thermal ALD Ru on Ru(0001), pulse sequence Ru(PF₃)₅ → O₂ → NH₃, doses: 10 Pa for 2 s then 100 Pa for 10 s then 100 Pa for 10 s, with 5 s purges / a mean-field microkinetic model on r²SCAN+rVV10//rev-vdW-DF2 (worse than guessing on published processes) (remark: this model missed its lab check; self-limited growth, with solid RuO2 favoured) / net Ru growth per cycle at 300 °C: 0.36 atoms/nm²